3C-SiC, complex formed by a carbon antisite on the silicon site and oxygen substituting for carbon (C$_{Si}$–O$_{C}$), 3C polytype, charge +2, C3v symmetry by DFT (r2SCAN) => ⟨d(C–C)⟩ over 3 C neighbors of the defect C 1.526 Å, mean separation of the defect's oxygen atom from 3 neighbouring silicon atoms 1.844 Å, total spin magnetic moment 0 μ_B